First-principles data

At the r2SCAN meta-GGA level, near-interfacial oxygen vacancy in the HfO₂/Ge(001) system (1.1 Å into the amorphous HfO2 from interface 2, the lower (001) face of Ge against HfO2, at a site bonded to 1 Ge + 1 Hf) (remark: one site in one model; one charge is only metastable; includes a wider rearrangement of the stack; a nearby site is lower; a lower state of another sort isn't counted; not converged with the cell's size; the same calculation in HSE06 missed its lab check) shows a defect level (0/-1) above E_V of germanium of 1.57 eV.

At the RPBE//rev-vdW-DF2 level, the reaction AlHCl2* → AlHCl* + Cl* on Al-terminated NiAl(100) shows an E_TS − E_IS, with the adsorbed reactant as initial state of 0.16 eV and an energy of the activated complex relative to the reactant in the gas phase of -1.63 eV.

At the HSE06 on r2SCAN geometries level, an In atom (bonded to 6 O; 3.88 Å from the defect) at an O vacancy holding one H (charge +1; as H on metal; the missing O was bonded to 1 In and 2 Ga; nearest metals Ga at 1.7 Å, In at 2.7 Å, Ga at 2.9 Å, Ga at 3.0 Å and Zn at 3.1 Å) in amorphous In-Ga-Zn oxide (In:Ga:Zn = 1:2:1) (remark: such values missed their lab check, which had only other elements; a learned potential made the glass) shows a ¹¹⁵In NMR quadrupolar coupling parameter C_Q of -132 MHz.

According to r2SCAN meta-GGA, an O atom (bonded to 4 Zn; 3.41 Å from the defect) at an O vacancy (charge 0; the missing O was bonded to 1 In and 2 Zn; nearest metals Zn at 1.6 Å, Zn at 1.7 Å, In at 1.8 Å, Zn at 2.8 Å and In at 3.0 Å) in In-Ga-Zn oxide (amorphous, 1:1:4 metal atomic ratio) (remark: not checked against measurements; a learned potential made the glass; with the core hole its sign may differ) has an initial-state ΔBE(O 1s) vs. the O mean in the defect-free film of -0.53 eV and a change in the atom's initial-state O 1s binding energy on introducing the defect of -0.17 eV.

According to HISS + one-dimensional multiphonon theory with HSE06 coupling, P on N's site next to interstitial Ga in wurtzite GaN in P63mc (net spin 0 μB at charge +3 and 1 μB at charge +2, in a metastable form at charge +3) (remark: one charge is never the lowest (negative U); other routes probably dominate; such values missed their lab check badly, and real capture can be far faster) has a σ_n (direct multiphonon, 300 K, q = +3) of 5.6e-18 cm².

At the r2SCAN ΔSCF on r2SCAN+rVV10 geometries level, an S atom (in SH; bonded to H, and to 3 W of the surface) of the adsorbed product of the step H2S → SH* + H* (H2S dissociates at a bond to H) on O-covered W(110) (0.50 ML, threefold sites, 2×1) (coverage 0.88 per nm²) (remark: its lab check passed, but had no case like this; the product may have lower forms) shows a binding energy of the S 2p3/2 photoemission line (zero at the Fermi level, calibrated using one measured line) of 162.34 eV.

According to r2SCAN ΔSCF on HSE06 geometries, an O atom (bonded to 2 Si at 1.65 to 1.67 Å with an angle of 146°; 2.0 Å from the defect's centre; 0.1 Å into the Si from the interface) at a Si dangling bond (backed by two Si and one O) with added F (charge 0; 0.2 Å into the Si from the interface) in a stack of Al2O3 on Si(001) (remark: atoms' shifts narrowly missed their lab check; one small model of the interface; includes this model's interface dipole) has an O 1s CLS vs. mean BE inside defect-free a-Al₂O₃ of -0.22 eV.

According to r2SCAN meta-GGA, the Cu_Ir-N_i pair in iridium in Fm3̄m (108-site supercell, 3.20 Å apart, sharing 2 host neighbours, N beside 4 Ir) (remark: not checked against measurements) has a binding energy E_b (positive values indicate an attractive interaction) of 0.090 eV.